We ran vdW-DF-C09 on a neutral C vacancy (site 2 of 5) in Nb2Si3C5 in P3m1 (40-atom cell) and found that its near-Fermi-level density of states (DOS, window half-width ≈ 0.4 eV) is 0.366 states/eV per atom.
When Hf6Fe5Ni in Immm is calculated with HSE06 (remark: doubtful: it includes the strain energy of another functional's geometry), the E_form is 0.07 eV/atom.
We ran r2SCAN+SOC on Tl2PdClBr3 in Amm2 and found that its calculated E_g (direct) is 1.450 eV.
We ran r2SCAN on triclinic Mg3ZnCd6S2Te8 in P1 and found that its CBM effective mass is 0.14 m₀.
When a Hg_Zn center (site 2 of 2) in monoclinic MgCd2Zn2O5 in Cm (site fraction 1/6) is calculated with HSE06, the calculated maximum gap around the Fermi energy is 1.671 eV and the calculated ε(lowest unoccupied) − ε(highest occupied) is 1.671 eV.
When the (110) facet of cubic Cs2KRhF6 in Fm-3m (12.7 Å slab) is calculated with HSE06, the EA is 1.72 eV.
We ran N12 on an Y_Sc center in tetragonal ScNi2Ge2 in I4/mmm (site fraction 1/5) (remark: doubtful: it includes the strain energy of another functional's geometry) and found that its substitution energy E_sub is -0.49 eV.
When orthorhombic Al4GaSb3Se3 in Pmm2 is calculated with HSE06 (remark: doubtful: it includes the strain energy of another functional's geometry), the formation energy referenced to the Pmm2 phases of Al5Sb3Se3 and Ga5Sb3Se3 is -21.22 meV atom⁻¹.
We ran HSE06 on a La_Nb center in A15 Nb3Au (x_La = 4.17%) and found that its near-Fermi-level density of states (DOS, window half-width ≈ 0.4 eV) is 0.804 states/eV per atom.
When a Ga_Sb⁰ center in tetragonal Ga2SbBi in P-4m2 (32 atoms per supercell, pure elements as reference) is calculated with r2SCAN (remark: doubtful), the ΔE_f is 0.69 eV.
We ran PBEsol+D3(BJ) on the (100) facet of tetragonal K2MgSnTe4 in I-42m (17.1 Å slab) (remark: doubtful: it includes the strain energy of another functional's geometry) and found that its surface formation energy is 0.46 J m⁻².
When a P_Si center in orthorhombic copper metasilicate in Pmma (x_P = 25%) is calculated with PBEsol+D3(BJ) (remark: not the ground state), the cell spin magnetic moment is 3 μB and the maximum local spin moment is 0.526 μB.